Formula; Space group; Case; Method; Valence band maximum below the vacuum level [eV]
Sn5STe4; R-3m; (11-20) surface, 8.8 Å film; TASK; 4.48